r²SCAN+SOC run on CdZr (#129), (100) surface plane, 9.2 Å thick finished: density of states within about 0.2 eV of the Fermi level = 0.947 states/eV per atom
GGA-PBEsol run on Ag2AuLa6 (#164), (10-10) surface plane, 9.4 Å thick finished: density of states within about 0.2 eV of the Fermi level = 1.391 states/eV per atom
vdW-DF2 run on Sn2AgAuCo (#156) finished: density of states within about 0.2 eV of the Fermi level = 0.439 states/eV per atom, spin polarisation near the Fermi level = -6.54 %, largest spin moment on one atom = 0.117 μB
r²SCAN run on PtRuTa2 (#12), (001) surface plane, 14.5 Å thick finished: density of states within about 0.2 eV of the Fermi level = 0.766 states/eV per atom
r²SCAN run on Rh5Pt3 (P4/mmm), (110) surface, 3.8 Å film finished: density of states within about 0.2 eV of the Fermi level = 1.778 states/eV per atom
HISS run on GaPtCoTi, (100)-oriented slab, thickness ≈ 10 Å, Pb substituted for the outermost Ga finished: density of states within about 0.2 eV of the Fermi level = 0.448 states/eV per atom
r²SCAN+rVV10 run on SrNiGe2 (R-3m), (11-20) surface, 4.0 Å film finished: density of states within about 0.2 eV of the Fermi level = 0.732 states/eV per atom
vdW-DF3-opt1 run on Al5CuY3 (#189), (10-10) surface plane, 12.0 Å thick (remark: doubtful) finished: density of states within about 0.2 eV of the Fermi level = 0.513 states/eV per atom
r²SCAN run on Ga3InAsSb3 (#8), (010) surface plane, 13.8 Å thick (remark: doubtful) finished: density of states within about 0.2 eV of the Fermi level = 0.367 states/eV per atom
HISS run on Cu3Ni2Y2 (#12) finished: density of states within about 0.2 eV of the Fermi level = 0.390 states/eV per atom
r²SCAN+SOC run on ZnAuPd2 (#225), (110) surface plane, 11.0 Å thick finished: density of states within about 0.2 eV of the Fermi level = 0.257 states/eV per atom
LDA run on Ga2Ni3Mn (#164), (10-10) surface plane, 10.5 Å thick finished: density of states within about 0.2 eV of the Fermi level = 0.619 states/eV per atom, spin polarisation near the Fermi level = -23.16 %, largest spin moment on one atom = 3.626 μB
r²SCAN+SOC run on Sc2YTe4 (#12), (001) surface plane, 6.4 Å thick finished: density of states within about 0.2 eV of the Fermi level = 0.509 states/eV per atom
r²SCAN+rVV10 run on TiCo3 (P63/mmc), (0001) surface, 10.3 Å film (remark: doubtful) finished: density of states within about 0.2 eV of the Fermi level = 0.825 states/eV per atom, spin polarisation near the Fermi level = -72.71 %, largest spin moment on one atom = 1.583 μB
BEEF-vdW run on Sn2VSe6 (#12) finished: density of states within about 0.2 eV of the Fermi level = 0.493 states/eV per atom, spin polarisation near the Fermi level = 73.57 %, largest spin moment on one atom = 1.332 μB
HSE06 run on ZnRuBaP (#129), (100) surface plane, 5.9 Å thick finished: density of states within about 0.2 eV of the Fermi level = 0.495 states/eV per atom
r²SCAN-L run on RhSn4 (Ccce) finished: density of states within about 0.2 eV of the Fermi level = 0.361 states/eV per atom
HSE06 run on Mo2W3Nb (#74), (110) surface plane, 6.1 Å thick finished: density of states within about 0.2 eV of the Fermi level = 0.646 states/eV per atom
r²SCAN run on V2Se (P4/nmm), sheet, 3 layers finished: density of states within about 0.2 eV of the Fermi level = 0.750 states/eV per atom
GGA-PBEsol run on Ag3Hf (#129), (100) surface plane, 4.8 Å thick finished: density of states within about 0.2 eV of the Fermi level = 0.560 states/eV per atom
LDA run on Ga3CoTi2 (#194), (10-10) surface plane, 8.7 Å thick finished: density of states within about 0.2 eV of the Fermi level = 1.168 states/eV per atom, spin polarisation near the Fermi level = -0.42 %, largest spin moment on one atom = 0.241 μB
GGA-PBEsol run on AgYCa2 (#99), (110) surface plane, 10.3 Å thick finished: density of states within about 0.2 eV of the Fermi level = 1.198 states/eV per atom
r²SCAN+D3(BJ)-ATM run on AlZnPd2Sr (#119), (100) surface plane, 8.3 Å thick finished: density of states within about 0.2 eV of the Fermi level = 0.469 states/eV per atom
r²SCAN run on Y3Pt2Si3 (Cmcm), (010) surface, 10.3 Å film finished: density of states within about 0.2 eV of the Fermi level = 0.362 states/eV per atom
HISS run on Ag4Cu, (0001) film, about 11 Å thick ({111} on the underlying cubic axes), with Li for the outermost Ag finished: density of states within about 0.2 eV of the Fermi level = 0.311 states/eV per atom
HSE06 run on Pd3Ag4 (Immm), (100) surface, 7.0 Å film finished: density of states within about 0.2 eV of the Fermi level = 0.283 states/eV per atom
AM05 run on AlY8 (#139), (101) surface plane, 8.7 Å thick finished: density of states within about 0.2 eV of the Fermi level = 1.658 states/eV per atom
LDA run on CuRuO4, (010)-oriented slab, thickness ≈ 9 Å, indexed as {100} in the underlying tetragonal cell, Se substituted for the outermost O finished: density of states within about 0.2 eV of the Fermi level = 0.550 states/eV per atom
HSE06 run on MoNb3Ta (#2), (100) surface plane, 10.3 Å thick finished: density of states within about 0.2 eV of the Fermi level = 0.792 states/eV per atom
GGA-PBEsol run on Cu2Ni3 (#166), (10-11) surface plane, 6.4 Å thick finished: density of states within about 0.2 eV of the Fermi level = 1.249 states/eV per atom, spin polarisation near the Fermi level = -70.27 %, largest spin moment on one atom = 0.713 μB
r²SCAN run on InCaF6 (#225), (001) surface plane, 12.9 Å thick finished: density of states within about 0.2 eV of the Fermi level = 2.051 states/eV per atom
GGA-PBEsol run on Rh5HfY4 (#123), (110) surface plane, 9.4 Å thick finished: density of states within about 0.2 eV of the Fermi level = 0.702 states/eV per atom